Simulation summary

the isolated neutral C–Pb diatomic system (lowest-lying state found, classical elastic scattering, repulsive part of the interaction, Pb initially at rest, vs. C lab kinetic energy) was studied in scalar-relativistic r2SCAN (remark: not checked against measurements), where its nuclear stopping cross section at 106 eV equals 32.7 eV Å², its nuclear stopping cross section at 317 eV equals 58.0 eV Å², its nuclear stopping cross section at 1058 eV equals 96.8 eV Å² and its nuclear stopping cross section at 3174 eV equals 134 eV Å².
Within scalar-relativistic r2SCAN, the isolated neutral Nb–Pt diatomic system (lowest-lying state found, classical elastic scattering, repulsive part of the interaction, Pt initially at rest, vs. Nb lab kinetic energy) (remark: not checked against measurements) is found to have a nuclear stopping cross section at 148 eV of 318 eV Å², a nuclear stopping cross section at 443 eV of 645 eV Å², a nuclear stopping cross section at 1476 eV of 1280 eV Å² and a nuclear stopping cross section at 4429 eV of 2140 eV Å².
the isolated neutral Ag–Cd diatomic system (lowest-lying state found, classical elastic scattering, repulsive part of the interaction, Cd initially at rest, vs. Ag lab kinetic energy) was studied in scalar-relativistic r2SCAN (remark: not checked against measurements), where its nuclear stopping cross section at 196 eV equals 526 eV Å², its nuclear stopping cross section at 588 eV equals 1010 eV Å², its nuclear stopping cross section at 1960 eV equals 1870 eV Å² and its nuclear stopping cross section at 5879 eV equals 3090 eV Å².
Within scalar-relativistic r2SCAN, the isolated neutral H–Si diatomic system (lowest-lying state found, classical elastic scattering, repulsive part of the interaction, H initially at rest, vs. Si lab kinetic energy) (remark: not checked against measurements) is found to have a nuclear stopping cross section at 2886 eV of 135 eV Å², a nuclear stopping cross section at 8659 eV of 143 eV Å² and a nuclear stopping cross section at 28862 eV of 132 eV Å².
the isolated neutral Li–Au diatomic system (lowest-lying state found, classical elastic scattering, repulsive part of the interaction, Li initially at rest, vs. Au lab kinetic energy) was studied in scalar-relativistic r2SCAN (remark: not checked against measurements), where its nuclear stopping cross section at 2938 eV equals 426 eV Å², its nuclear stopping cross section at 8814 eV equals 692 eV Å², its nuclear stopping cross section at 29381 eV equals 1050 eV Å² and its nuclear stopping cross section at 88144 eV equals 1330 eV Å².
the isolated neutral Re–Hg diatomic system (lowest-lying state found, classical elastic scattering, repulsive part of the interaction, Hg initially at rest, vs. Re lab kinetic energy) was studied in scalar-relativistic r2SCAN (remark: not checked against measurements), where its nuclear stopping cross section at 193 eV equals 558 eV Å², its nuclear stopping cross section at 578 eV equals 1100 eV Å², its nuclear stopping cross section at 1928 eV equals 2180 eV Å² and its nuclear stopping cross section at 5785 eV equals 3840 eV Å².
an isolated pair of neutral N and Y atoms (lowest electronic state found, classical scattering by the repulsive part of the potential, Y striking N at rest, by laboratory energy) was studied in scalar-relativistic r2SCAN (remark: not checked against measurements), where its nuclear stopping cross section at 735 eV equals 438 eV Å², its nuclear stopping cross section at 2204 eV equals 794 eV Å², its nuclear stopping cross section at 7347 eV equals 1250 eV Å² and its nuclear stopping cross section at 22042 eV equals 1650 eV Å².
Within scalar-relativistic r2SCAN, the isolated neutral Cr–Ba diatomic system (lowest-lying state found, classical elastic scattering, repulsive part of the interaction, Ba initially at rest, vs. Cr lab kinetic energy) (remark: not checked against measurements) is found to have a nuclear stopping cross section at 138 eV of 244 eV Å², a nuclear stopping cross section at 414 eV of 458 eV Å², a nuclear stopping cross section at 1379 eV of 819 eV Å² and a nuclear stopping cross section at 4136 eV of 1290 eV Å².
Within scalar-relativistic r2SCAN, the isolated neutral Br–Hg diatomic system (lowest-lying state found, classical elastic scattering, repulsive part of the interaction, Hg initially at rest, vs. Br lab kinetic energy) (remark: not checked against measurements) is found to have a nuclear stopping cross section at 140 eV of 290 eV Å², a nuclear stopping cross section at 420 eV of 567 eV Å², a nuclear stopping cross section at 1398 eV of 1080 eV Å² and a nuclear stopping cross section at 4195 eV of 1780 eV Å².
Within scalar-relativistic r2SCAN, an isolated pair of neutral Cr and Ir atoms (lowest electronic state found, classical scattering by the repulsive part of the potential, Cr striking Ir at rest, by laboratory energy) (remark: not checked against measurements) is found to have a nuclear stopping cross section at 127 eV of 170 eV Å², a nuclear stopping cross section at 381 eV of 339 eV Å², a nuclear stopping cross section at 1271 eV of 660 eV Å² and a nuclear stopping cross section at 3812 eV of 1090 eV Å².
the isolated neutral Sb–Hf diatomic system (lowest-lying state found, classical elastic scattering, repulsive part of the interaction, Hf initially at rest, vs. Sb lab kinetic energy) was studied in scalar-relativistic r2SCAN (remark: not checked against measurements), where its nuclear stopping cross section at 168 eV equals 456 eV Å², its nuclear stopping cross section at 505 eV equals 876 eV Å², its nuclear stopping cross section at 1682 eV equals 1660 eV Å² and its nuclear stopping cross section at 5047 eV equals 2810 eV Å².
Within scalar-relativistic r2SCAN, the isolated neutral B–Bi diatomic system (lowest-lying state found, classical elastic scattering, repulsive part of the interaction, Bi initially at rest, vs. B lab kinetic energy) (remark: not checked against measurements) is found to have a nuclear stopping cross section at 105 eV of 28.8 eV Å², a nuclear stopping cross section at 316 eV of 49.7 eV Å², a nuclear stopping cross section at 1052 eV of 80.0 eV Å² and a nuclear stopping cross section at 3155 eV of 108 eV Å².
the isolated neutral P–Mo diatomic system (lowest-lying state found, classical elastic scattering, repulsive part of the interaction, P initially at rest, vs. Mo lab kinetic energy) was studied in scalar-relativistic r2SCAN (remark: not checked against measurements), where its nuclear stopping cross section at 410 eV equals 575 eV Å², its nuclear stopping cross section at 1229 eV equals 1050 eV Å², its nuclear stopping cross section at 4098 eV equals 1720 eV Å² and its nuclear stopping cross section at 12293 eV equals 2480 eV Å².
the isolated neutral As–Pt diatomic system (lowest-lying state found, classical elastic scattering, repulsive part of the interaction, Pt initially at rest, vs. As lab kinetic energy) was studied in scalar-relativistic r2SCAN (remark: not checked against measurements), where its nuclear stopping cross section at 138 eV equals 261 eV Å², its nuclear stopping cross section at 415 eV equals 519 eV Å², its nuclear stopping cross section at 1384 eV equals 982 eV Å² and its nuclear stopping cross section at 4152 eV equals 1640 eV Å².
Within scalar-relativistic r2SCAN, an isolated pair of neutral P and I atoms (lowest electronic state found, classical scattering by the repulsive part of the potential, P striking I at rest, by laboratory energy) (remark: not checked against measurements) is found to have a nuclear stopping cross section at 124 eV of 177 eV Å², a nuclear stopping cross section at 373 eV of 309 eV Å², a nuclear stopping cross section at 1244 eV of 519 eV Å² and a nuclear stopping cross section at 3732 eV of 738 eV Å².
the isolated neutral Re–Pt diatomic system (lowest-lying state found, classical elastic scattering, repulsive part of the interaction, Re initially at rest, vs. Pt lab kinetic energy) was studied in scalar-relativistic r2SCAN (remark: not checked against measurements), where its nuclear stopping cross section at 205 eV equals 542 eV Å², its nuclear stopping cross section at 614 eV equals 1120 eV Å², its nuclear stopping cross section at 2048 eV equals 2260 eV Å² and its nuclear stopping cross section at 6143 eV equals 4010 eV Å².
the isolated neutral Cd–Hg diatomic system (lowest-lying state found, classical elastic scattering, repulsive part of the interaction, Hg initially at rest, vs. Cd lab kinetic energy) was studied in scalar-relativistic r2SCAN (remark: not checked against measurements), where its nuclear stopping cross section at 156 eV equals 421 eV Å², its nuclear stopping cross section at 468 eV equals 821 eV Å², its nuclear stopping cross section at 1560 eV equals 1570 eV Å² and its nuclear stopping cross section at 4681 eV equals 2640 eV Å².
the isolated neutral Be–F diatomic system (lowest-lying state found, classical elastic scattering, repulsive part of the interaction, F initially at rest, vs. Be lab kinetic energy) was studied in scalar-relativistic r2SCAN (remark: not checked against measurements), where its nuclear stopping cross section at 147 eV equals 73.9 eV Å², its nuclear stopping cross section at 442 eV equals 102 eV Å², its nuclear stopping cross section at 1474 eV equals 114 eV Å² and its nuclear stopping cross section at 4423 eV equals 108 eV Å².
Within scalar-relativistic r2SCAN, the isolated neutral Ne–Cl diatomic system (lowest-lying state found, classical elastic scattering, repulsive part of the interaction, Cl initially at rest, vs. Ne lab kinetic energy) (remark: not checked against measurements) is found to have a nuclear stopping cross section at 157 eV of 168 eV Å², a nuclear stopping cross section at 471 eV of 286 eV Å², a nuclear stopping cross section at 1569 eV of 436 eV Å² and a nuclear stopping cross section at 4708 eV of 518 eV Å².
the isolated neutral Sr–Rh diatomic system (lowest-lying state found, classical elastic scattering, repulsive part of the interaction, Sr initially at rest, vs. Rh lab kinetic energy) was studied in scalar-relativistic r2SCAN (remark: not checked against measurements), where its nuclear stopping cross section at 217 eV equals 489 eV Å², its nuclear stopping cross section at 652 eV equals 973 eV Å², its nuclear stopping cross section at 2174 eV equals 1860 eV Å² and its nuclear stopping cross section at 6523 eV equals 2920 eV Å².
Within scalar-relativistic r2SCAN, an isolated pair of neutral K and Sc atoms (lowest electronic state found, classical scattering by the repulsive part of the potential, K striking Sc at rest, by laboratory energy) (remark: not checked against measurements) is found to have a nuclear stopping cross section at 187 eV of 334 eV Å², a nuclear stopping cross section at 561 eV of 558 eV Å², a nuclear stopping cross section at 1870 eV of 888 eV Å² and a nuclear stopping cross section at 5609 eV of 1190 eV Å².
Within scalar-relativistic r2SCAN, the isolated neutral Co–Pt diatomic system (lowest-lying state found, classical elastic scattering, repulsive part of the interaction, Pt initially at rest, vs. Co lab kinetic energy) (remark: not checked against measurements) is found to have a nuclear stopping cross section at 130 eV of 193 eV Å², a nuclear stopping cross section at 391 eV of 380 eV Å², a nuclear stopping cross section at 1302 eV of 738 eV Å² and a nuclear stopping cross section at 3906 eV of 1250 eV Å².
Within scalar-relativistic r2SCAN, the isolated neutral Ga–In diatomic system (lowest-lying state found, classical elastic scattering, repulsive part of the interaction, In initially at rest, vs. Ga lab kinetic energy) (remark: not checked against measurements) is found to have a nuclear stopping cross section at 161 eV of 337 eV Å², a nuclear stopping cross section at 482 eV of 654 eV Å², a nuclear stopping cross section at 1607 eV of 1190 eV Å² and a nuclear stopping cross section at 4822 eV of 1880 eV Å².
the isolated neutral C–Te diatomic system (lowest-lying state found, classical elastic scattering, repulsive part of the interaction, C initially at rest, vs. Te lab kinetic energy) was studied in scalar-relativistic r2SCAN (remark: not checked against measurements), where its nuclear stopping cross section at 1162 eV equals 545 eV Å², its nuclear stopping cross section at 3487 eV equals 917 eV Å², its nuclear stopping cross section at 11624 eV equals 1450 eV Å² and its nuclear stopping cross section at 34871 eV equals 1870 eV Å².
Within scalar-relativistic r2SCAN, an isolated pair of neutral Ni and Mo atoms (lowest electronic state found, classical scattering by the repulsive part of the potential, Mo striking Ni at rest, by laboratory energy) (remark: not checked against measurements) is found to have a nuclear stopping cross section at 263 eV of 460 eV Å², a nuclear stopping cross section at 790 eV of 887 eV Å², a nuclear stopping cross section at 2635 eV of 1700 eV Å² and a nuclear stopping cross section at 7904 eV of 2740 eV Å².
an isolated pair of neutral Be and B atoms (lowest electronic state found, classical scattering by the repulsive part of the potential, Be striking B at rest, by laboratory energy) was studied in scalar-relativistic r2SCAN (remark: not checked against measurements), where its nuclear stopping cross section at 183 eV equals 80.5 eV Å², its nuclear stopping cross section at 550 eV equals 99.1 eV Å², its nuclear stopping cross section at 1834 eV equals 104 eV Å² and its nuclear stopping cross section at 5501 eV equals 81.5 eV Å².
the isolated neutral Y–Sn diatomic system (lowest-lying state found, classical elastic scattering, repulsive part of the interaction, Y initially at rest, vs. Sn lab kinetic energy) was studied in scalar-relativistic r2SCAN (remark: not checked against measurements), where its nuclear stopping cross section at 234 eV equals 617 eV Å², its nuclear stopping cross section at 701 eV equals 1140 eV Å², its nuclear stopping cross section at 2335 eV equals 2110 eV Å² and its nuclear stopping cross section at 7006 eV equals 3360 eV Å².
Within scalar-relativistic r2SCAN, the isolated neutral Al–K diatomic system (lowest-lying state found, classical elastic scattering, repulsive part of the interaction, K initially at rest, vs. Al lab kinetic energy) (remark: not checked against measurements) is found to have a nuclear stopping cross section at 169 eV of 274 eV Å², a nuclear stopping cross section at 507 eV of 422 eV Å², a nuclear stopping cross section at 1690 eV of 611 eV Å² and a nuclear stopping cross section at 5070 eV of 773 eV Å².
the isolated neutral Co–Te diatomic system (lowest-lying state found, classical elastic scattering, repulsive part of the interaction, Te initially at rest, vs. Co lab kinetic energy) was studied in scalar-relativistic r2SCAN (remark: not checked against measurements), where its nuclear stopping cross section at 146 eV equals 276 eV Å², its nuclear stopping cross section at 439 eV equals 529 eV Å², its nuclear stopping cross section at 1462 eV equals 953 eV Å² and its nuclear stopping cross section at 4386 eV equals 1520 eV Å².
Within scalar-relativistic r2SCAN, the isolated neutral Cd–Lu diatomic system (lowest-lying state found, classical elastic scattering, repulsive part of the interaction, Cd initially at rest, vs. Lu lab kinetic energy) (remark: not checked against measurements) is found to have a nuclear stopping cross section at 256 eV of 636 eV Å², a nuclear stopping cross section at 767 eV of 1230 eV Å², a nuclear stopping cross section at 2556 eV of 2380 eV Å² and a nuclear stopping cross section at 7669 eV of 4050 eV Å².
the isolated neutral Cu–Bi diatomic system (lowest-lying state found, classical elastic scattering, repulsive part of the interaction, Bi initially at rest, vs. Cu lab kinetic energy) was studied in scalar-relativistic r2SCAN (remark: not checked against measurements), where its nuclear stopping cross section at 130 eV equals 221 eV Å², its nuclear stopping cross section at 391 eV equals 433 eV Å², its nuclear stopping cross section at 1304 eV equals 813 eV Å² and its nuclear stopping cross section at 3912 eV equals 1350 eV Å².
Within scalar-relativistic r2SCAN, an isolated pair of neutral He and I atoms (lowest electronic state found, classical scattering by the repulsive part of the potential, He striking I at rest, by laboratory energy) (remark: not checked against measurements) is found to have a nuclear stopping cross section at 103 eV of 11.7 eV Å², a nuclear stopping cross section at 309 eV of 17.6 eV Å², a nuclear stopping cross section at 1032 eV of 23.1 eV Å² and a nuclear stopping cross section at 3095 eV of 25.8 eV Å².